| Compound | Symmetry | Theory | Remark | Energy of mixing from Ti5In and Mg5In in the Amm2 structure [meV/atom] |
|---|---|---|---|---|
| Mg₂Ti₃In | Amm2 | vdW-DF | doubtful: it includes the strain energy of another functional's geometry | 119.8 |